{"compound": "Mg2TeSe", "space_group": "Cm", "method": "r2SCAN+rVV10", "isochoric specific heat at 298 K [J/(g K)]": 0.363}
{"compound": "YCuF₆", "space_group": "R-3, #148", "method": "DFT-r2SCAN", "isochoric specific heat at 298 K [J/(g K)]": 0.629}